Relaxed structures from a DFT study of Al on W's site beside a vacancy of S in free-standing monolayer 2H-WS2

They can include metastable forms and reference structures, such as a clean host or a free molecule. Learned potentials proposed many of the starting structures, and made any amorphous part.

A slab (AlS161W80, charge -1), relaxed in r2SCAN+rVV10:
242
Lattice="28.5298 0 0 -14.2649 24.7075 0 0 0 19" pbc="T T F"
S -12.561 23.727 7.831
S 12.561 23.727 7.831
S 3.202 1.858 7.927
S 25.327 1.858 7.927
S -1.614 4.611 7.948
S 1.614 4.611 7.948
S -11.056 20.998 7.946
S 11.056 20.998 7.946
S 14.265 20.996 7.935
S -9.444 23.773 7.939
S 9.444 23.773 7.939
S 6.36 1.846 7.986
S 9.522 1.836 8.019
S 12.684 1.833 8.033
S 15.846 1.833 8.033
S 19.008 1.836 8.019
S 22.17 1.846 7.986
S 4.769 4.604 8.002
S 7.934 4.588 8.022
S 11.1 4.581 8.036
S 14.265 4.579 8.041
S 17.43 4.581 8.036
S 20.595 4.588 8.022
S 23.761 4.604 8.002
S -3.179 7.344 8.01
S 0 7.341 8.001
S 3.179 7.344 8.01
S 6.347 7.335 8.027
S 9.514 7.327 8.039
S 12.681 7.323 8.044
S 15.849 7.323 8.044
S 19.016 7.327 8.039
S 22.183 7.335 8.027
S -4.758 10.076 8.031
S -1.586 10.08 8.021
S 1.587 10.08 8.021
S 4.758 10.076 8.031
S 7.927 10.07 8.039
S 11.095 10.066 8.043
S 14.265 10.064 8.045
S 17.434 10.066 8.043
S 20.603 10.07 8.039
S -6.338 12.811 8.036
S -3.169 12.816 8.033
S 0 12.818 8.031
S 3.169 12.816 8.033
S 6.338 12.811 8.036
S 9.507 12.806 8.037
S 12.679 12.804 8.037
S 15.851 12.804 8.037
S 19.023 12.806 8.037
S -7.916 15.546 8.027
S 7.916 15.546 8.027
S 11.088 15.542 8.022
S 14.265 15.541 8.019
S 17.442 15.542 8.022
S -4.749 15.552 8.031
S -1.583 15.556 8.033
S 1.583 15.556 8.033
S 4.749 15.552 8.031
S -9.49 18.278 8.002
S -6.325 18.29 8.017
S -3.162 18.297 8.028
S 0 18.299 8.032
S 3.162 18.297 8.028
S 6.325 18.29 8.017
S 9.49 18.278 8.002
S 12.669 18.273 7.991
S 15.861 18.273 7.991
S -7.896 21.028 7.99
S -4.738 21.04 8.015
S -1.58 21.044 8.028
S 1.58 21.044 8.028
S 4.738 21.04 8.015
S 7.896 21.028 7.99
S -6.31 23.789 7.996
S -3.158 23.792 8.022
S 0 23.792 8.03
S 3.158 23.792 8.022
S 6.31 23.789 7.996
S 0 1.658 8.356
Al 14.265 24.216 9.291
W 3.233 0.023 9.449
W 25.296 0.023 9.449
W -1.625 2.823 9.473
W 1.625 2.823 9.473
W 4.755 2.755 9.535
W 23.775 2.755 9.535
W 0 5.485 9.537
W -11.08 19.206 9.547
W 11.08 19.206 9.547
W 14.265 19.204 9.533
W 12.655 21.909 9.475
W 15.875 21.909 9.475
W -9.5 21.953 9.523
W 9.5 21.953 9.523
W -7.911 24.705 9.537
W 7.911 24.705 9.537
W 9.516 0 9.576
W 12.682 0 9.592
W 15.848 0 9.592
W 19.013 0 9.576
W 7.927 2.748 9.572
W 11.096 2.746 9.593
W 14.265 2.746 9.599
W 17.434 2.746 9.593
W 20.603 2.748 9.572
W -3.165 5.51 9.566
W 3.165 5.51 9.565
W 6.343 5.499 9.58
W 9.511 5.493 9.595
W 12.68 5.492 9.604
W 15.85 5.492 9.604
W 19.019 5.493 9.596
W 22.187 5.499 9.58
W -4.755 8.243 9.588
W -1.587 8.243 9.572
W 1.587 8.243 9.572
W 4.755 8.243 9.588
W 7.925 8.24 9.599
W 11.095 8.237 9.606
W 14.265 8.236 9.608
W 17.435 8.237 9.606
W 20.605 8.24 9.599
W -6.339 10.984 9.599
W -3.168 10.985 9.592
W 0 10.985 9.588
W 3.169 10.985 9.592
W 6.339 10.984 9.599
W 9.509 10.982 9.604
W 12.68 10.981 9.605
W 15.85 10.981 9.605
W 19.021 10.982 9.604
W -7.922 13.725 9.598
W -4.752 13.727 9.598
W -1.584 13.728 9.596
W 1.584 13.728 9.596
W 4.752 13.727 9.598
W 7.922 13.725 9.598
W 11.093 13.724 9.596
W 14.265 13.724 9.594
W 17.437 13.724 9.596
W -9.503 16.465 9.582
W -6.334 16.469 9.59
W -3.167 16.471 9.595
W 0 16.472 9.597
W 3.167 16.471 9.595
W 6.334 16.469 9.59
W 9.503 16.465 9.582
W 12.677 16.465 9.573
W 15.853 16.465 9.573
W -7.915 19.209 9.567
W -4.749 19.214 9.584
W -1.583 19.216 9.593
W 1.583 19.216 9.593
W 4.749 19.214 9.584
W 7.915 19.209 9.567
W -6.33 21.96 9.563
W -3.166 21.961 9.585
W 0 21.961 9.593
W 3.166 21.961 9.585
W 6.33 21.96 9.563
S -12.696 23.861 10.953
S 12.696 23.862 10.953
S 3.115 1.823 11.051
S 6.322 1.825 11.11
S 9.501 1.827 11.143
S 19.029 1.828 11.143
S 22.208 1.825 11.11
S 25.414 1.823 11.051
S -1.562 4.559 11.109
S 1.563 4.559 11.109
S 4.745 4.569 11.119
S 7.918 4.57 11.145
S 20.612 4.57 11.145
S 23.784 4.569 11.119
S -3.163 7.321 11.141
S 0 7.303 11.116
S 3.163 7.321 11.141
S -1.582 10.062 11.147
S 1.582 10.061 11.147
S 11.095 15.563 11.147
S 14.265 15.565 11.143
S 17.435 15.563 11.147
S -9.509 18.308 11.129
S -6.34 18.306 11.144
S 6.34 18.306 11.144
S 9.509 18.308 11.129
S 12.68 18.313 11.112
S 15.85 18.313 11.112
S -4.759 21.049 11.141
S 4.759 21.049 11.141
S -11.098 21.057 11.086
S -7.932 21.053 11.112
S 7.932 21.053 11.112
S 11.099 21.057 11.086
S 14.265 21.062 11.056
S -9.522 23.8 11.066
S -6.349 23.793 11.122
S -3.174 23.792 11.148
S 3.174 23.792 11.148
S 6.349 23.793 11.122
S 9.522 23.8 11.066
S 12.677 1.828 11.158
S 15.853 1.828 11.158
S 11.091 4.573 11.16
S 14.265 4.573 11.165
S 17.439 4.573 11.16
S 6.335 7.32 11.153
S 9.506 7.319 11.163
S 12.679 7.32 11.169
S 15.851 7.32 11.169
S 19.023 7.319 11.163
S 22.195 7.32 11.153
S -4.751 10.067 11.157
S 4.751 10.067 11.157
S 7.922 10.067 11.164
S 11.093 10.068 11.168
S 14.265 10.068 11.169
S 17.436 10.068 11.168
S 20.608 10.067 11.164
S -6.337 12.813 11.162
S -3.167 12.811 11.159
S 0 12.81 11.157
S 3.167 12.811 11.159
S 6.337 12.813 11.162
S 9.508 12.815 11.162
S 12.68 12.816 11.161
S 15.85 12.816 11.161
S 19.021 12.815 11.162
S -7.923 15.56 11.153
S -4.753 15.559 11.158
S -1.584 15.557 11.16
S 1.584 15.557 11.16
S 4.753 15.559 11.158
S 7.923 15.56 11.153
S -3.17 18.304 11.154
S 0 18.303 11.158
S 3.17 18.304 11.154
S -1.586 21.048 11.154
S 1.586 21.048 11.154
S 0 23.792 11.156

A slab (AlS71W35, charge -2, net moment 1 μB), relaxed in rev-vdW-DF2:
107
Lattice="19.0394 0 0 -9.5197 16.4886 0 0 0 19" pbc="T T F"
S -7.815 15.508 7.839
S 7.816 15.508 7.84
S 3.186 1.869 7.937
S 15.853 1.869 7.938
S -1.596 4.6 7.95
S 1.596 4.599 7.95
S 9.52 12.792 7.948
S -4.703 15.557 7.942
S 4.703 15.557 7.944
S 6.356 1.843 7.99
S 9.52 1.838 8.009
S 12.684 1.843 7.991
S 4.763 4.598 8.001
S 7.933 4.586 8.016
S 11.106 4.586 8.016
S 14.277 4.598 8.002
S -3.172 7.332 8.002
S 0 7.343 7.993
S 3.172 7.332 8.002
S 6.343 7.329 8.012
S 9.52 7.326 8.016
S 12.696 7.329 8.013
S -4.747 10.064 8.001
S -1.582 10.076 7.999
S 1.582 10.076 7.999
S 4.747 10.064 8.001
S 7.925 10.061 7.996
S 11.114 10.062 7.996
S -6.31 12.785 7.951
S -3.154 12.812 7.989
S 0 12.819 7.997
S 3.154 12.812 7.989
S 6.31 12.785 7.952
S -1.572 15.571 7.992
S 1.573 15.571 7.993
S 0 1.696 8.164
Al 9.52 16.121 9.275
W 3.235 0.026 9.471
W 15.805 0.026 9.473
W -1.583 2.807 9.497
W 1.582 2.806 9.496
W 0 5.493 9.546
W -7.904 13.698 9.496
W -4.752 13.737 9.541
W 4.752 13.736 9.542
W 7.905 13.698 9.497
W 9.52 -0.001 9.576
W 7.93 2.748 9.581
W 11.11 2.748 9.582
W 4.751 2.754 9.55
W 14.288 2.754 9.551
W -3.155 5.501 9.574
W 3.155 5.501 9.573
W 6.342 5.5 9.586
W 9.52 5.497 9.592
W 12.698 5.5 9.587
W -4.751 8.243 9.584
W -1.586 8.248 9.575
W 1.585 8.248 9.575
W 4.751 8.243 9.584
W 7.929 8.245 9.585
W 11.11 8.245 9.585
W -6.331 10.991 9.565
W -3.166 10.99 9.574
W 0 10.992 9.577
W 3.166 10.99 9.574
W 6.331 10.991 9.565
W 9.519 10.991 9.553
W -1.581 13.74 9.57
W 1.581 13.739 9.57
W -3.166 16.482 9.555
W 3.166 16.483 9.556
S -7.975 15.659 10.965
S 7.977 15.66 10.965
S 3.101 1.829 11.076
S 6.325 1.827 11.137
S 12.714 1.827 11.138
S 15.939 1.829 11.077
S -1.546 4.553 11.137
S 1.546 4.553 11.137
S 4.744 4.572 11.144
S 14.296 4.572 11.144
S 0 7.316 11.137
S 7.933 10.092 11.141
S 11.107 10.092 11.141
S -6.35 12.842 11.12
S -3.178 12.832 11.137
S 0 12.826 11.149
S 3.178 12.831 11.137
S 6.35 12.842 11.121
S 9.52 12.853 11.088
S -4.777 15.582 11.105
S -1.593 15.573 11.144
S 1.593 15.573 11.144
S 4.778 15.582 11.105
S 9.52 1.83 11.154
S 7.927 4.577 11.161
S 11.112 4.578 11.161
S -3.161 7.322 11.156
S 3.161 7.322 11.155
S 6.34 7.332 11.161
S 9.52 7.334 11.161
S 12.699 7.332 11.161
S -4.755 10.082 11.152
S -1.584 10.077 11.153
S 1.584 10.076 11.153
S 4.755 10.082 11.152

A slab (AlS161W80, charge -2, net moment 1 μB), relaxed in r2SCAN+rVV10:
242
Lattice="28.5298 0 0 -14.2649 24.7075 0 0 0 19" pbc="T T F"
S -12.557 23.728 7.822
S 12.558 23.729 7.823
S 3.189 1.868 7.926
S 25.341 1.869 7.926
S -1.599 4.605 7.942
S 1.599 4.605 7.942
S -11.052 21.003 7.944
S 11.052 21.003 7.944
S 14.265 21.007 7.932
S -9.443 23.775 7.939
S 9.443 23.775 7.939
S 6.357 1.841 7.993
S 9.52 1.834 8.03
S 12.683 1.832 8.045
S 15.847 1.832 8.045
S 19.01 1.834 8.03
S 22.173 1.841 7.993
S 4.763 4.6 8.003
S 7.931 4.584 8.029
S 11.098 4.579 8.047
S 17.432 4.579 8.047
S 20.599 4.584 8.029
S 23.767 4.6 8.003
S -3.175 7.341 8.011
S 0 7.349 7.998
S 3.175 7.341 8.011
S 6.343 7.332 8.032
S 9.512 7.325 8.047
S 19.018 7.325 8.047
S 22.186 7.332 8.032
S -4.756 10.075 8.037
S -1.586 10.084 8.024
S 1.587 10.084 8.024
S 4.756 10.075 8.036
S 7.925 10.069 8.046
S 20.605 10.069 8.046
S -6.336 12.811 8.043
S -3.169 12.818 8.039
S 0 12.821 8.037
S 3.169 12.818 8.039
S 6.337 12.811 8.043
S 9.506 12.807 8.044
S 12.678 12.805 8.044
S 15.852 12.805 8.044
S 19.024 12.807 8.044
S -7.914 15.547 8.034
S 7.914 15.547 8.035
S 11.087 15.544 8.027
S 14.265 15.544 8.023
S 17.443 15.544 8.027
S -4.747 15.553 8.04
S -1.582 15.558 8.042
S 1.583 15.558 8.042
S 4.748 15.553 8.04
S -9.488 18.281 8.007
S -6.322 18.29 8.025
S -3.161 18.297 8.038
S 0 18.3 8.042
S 3.161 18.297 8.038
S 6.322 18.29 8.025
S 9.488 18.281 8.007
S 12.668 18.278 7.992
S 15.862 18.278 7.992
S -7.893 21.029 7.996
S -4.736 21.039 8.025
S -1.579 21.044 8.039
S 1.579 21.044 8.039
S 4.736 21.039 8.025
S 7.893 21.029 7.996
S -6.309 23.787 8.005
S -3.157 23.791 8.034
S 0 23.792 8.043
S 3.157 23.791 8.034
S 6.309 23.787 8.005
S 14.265 4.577 8.052
S 12.68 7.322 8.054
S 15.849 7.322 8.054
S 11.094 10.065 8.052
S 14.265 10.064 8.053
S 17.435 10.065 8.052
S 0 1.687 8.178
Al 14.266 24.318 9.243
W 3.233 0.026 9.448
W 25.297 0.026 9.448
W -1.591 2.81 9.471
W 1.59 2.81 9.471
W 4.746 2.752 9.534
W 23.784 2.752 9.534
W 0 5.49 9.528
W -11.078 19.213 9.548
W 11.078 19.213 9.548
W 14.265 19.213 9.531
W -12.654 21.919 9.467
W 12.654 21.919 9.467
W -9.499 21.956 9.524
W 9.499 21.956 9.524
W -7.914 24.699 9.543
W 7.914 24.7 9.543
W 9.516 -0.002 9.587
W 12.682 -0.001 9.605
W 15.848 -0.001 9.605
W 19.014 -0.002 9.587
W 7.922 2.745 9.58
W 11.094 2.745 9.604
W 14.265 2.745 9.611
W 17.436 2.745 9.604
W 20.608 2.745 9.58
W -3.153 5.502 9.559
W 3.153 5.501 9.56
W 6.336 5.496 9.584
W 9.507 5.491 9.604
W 12.679 5.49 9.614
W 15.851 5.49 9.614
W 19.023 5.491 9.604
W 22.194 5.496 9.583
W -4.75 8.24 9.591
W -1.586 8.245 9.573
W 1.586 8.245 9.573
W 4.75 8.24 9.591
W 7.921 8.238 9.605
W 11.093 8.236 9.614
W 14.265 8.236 9.617
W 17.437 8.236 9.614
W 20.608 8.238 9.605
W -6.337 10.983 9.605
W -3.167 10.986 9.597
W 0 10.987 9.592
W 3.167 10.986 9.597
W 6.337 10.983 9.605
W 9.507 10.982 9.611
W 12.679 10.981 9.613
W 15.851 10.981 9.613
W 19.023 10.982 9.611
W -7.92 13.726 9.604
W -4.751 13.727 9.605
W -1.584 13.729 9.603
W 1.584 13.729 9.603
W 4.751 13.727 9.605
W 7.92 13.726 9.604
W 11.092 13.726 9.602
W 14.265 13.727 9.6
W 17.438 13.726 9.602
W -9.502 16.468 9.587
W -6.333 16.47 9.597
W -3.166 16.471 9.604
W 0 16.472 9.606
W 3.166 16.471 9.604
W 6.333 16.47 9.597
W 9.502 16.468 9.587
W 12.677 16.469 9.576
W 15.853 16.469 9.576
W -7.914 19.211 9.573
W -4.748 19.214 9.593
W -1.583 19.216 9.604
W 1.583 19.216 9.604
W 4.748 19.214 9.593
W 7.914 19.211 9.572
W -6.328 21.959 9.571
W -3.165 21.96 9.597
W 0 21.961 9.605
W 3.165 21.96 9.597
W 6.328 21.959 9.571
S -12.723 23.877 10.925
S 12.723 23.878 10.924
S 3.097 1.824 11.041
S 25.433 1.825 11.041
S 14.265 21.076 11.048
S 6.312 1.823 11.114
S 22.218 1.823 11.114
S -1.545 4.547 11.104
S 1.545 4.547 11.104
S 4.733 4.564 11.119
S 23.796 4.564 11.119
S -3.156 7.312 11.139
S 0 7.304 11.115
S 3.156 7.312 11.139
S 14.265 15.571 11.145
S -9.511 18.312 11.133
S 9.511 18.312 11.133
S 12.682 18.322 11.111
S 15.848 18.322 11.111
S -11.103 21.066 11.084
S -7.935 21.055 11.117
S 7.935 21.055 11.117
S 11.103 21.067 11.084
S -9.53 23.8 11.072
S -6.351 23.792 11.131
S 6.352 23.792 11.131
S 9.53 23.801 11.072
S 9.496 1.826 11.152
S 12.676 1.828 11.169
S 15.854 1.828 11.169
S 19.034 1.826 11.152
S 7.91 4.568 11.151
S 11.088 4.572 11.17
S 14.265 4.573 11.175
S 17.442 4.572 11.17
S 20.62 4.569 11.151
S 6.328 7.316 11.156
S 9.502 7.318 11.17
S 12.677 7.32 11.178
S 15.853 7.32 11.178
S 19.028 7.318 11.17
S 22.202 7.316 11.156
S -4.747 10.063 11.161
S -1.581 10.061 11.151
S 1.581 10.061 11.151
S 4.747 10.063 11.161
S 7.919 10.066 11.17
S 11.092 10.068 11.175
S 14.265 10.069 11.177
S 17.438 10.068 11.175
S 20.611 10.066 11.17
S -6.336 12.813 11.168
S -3.167 12.811 11.165
S 0 12.809 11.163
S 3.167 12.811 11.165
S 6.336 12.812 11.168
S 9.508 12.816 11.168
S 12.68 12.819 11.167
S 15.85 12.819 11.167
S 19.022 12.816 11.168
S -7.923 15.562 11.159
S -4.753 15.559 11.165
S -1.584 15.557 11.168
S 1.584 15.557 11.168
S 4.753 15.558 11.165
S 7.923 15.562 11.159
S 11.095 15.568 11.151
S 17.434 15.568 11.151
S -6.341 18.306 11.151
S -3.17 18.303 11.164
S 0 18.302 11.168
S 3.17 18.303 11.164
S 6.341 18.307 11.151
S -4.76 21.048 11.151
S -1.586 21.047 11.165
S 1.586 21.047 11.165
S 4.76 21.049 11.15
S -3.175 23.791 11.159
S 0 23.791 11.168
S 3.175 23.791 11.159
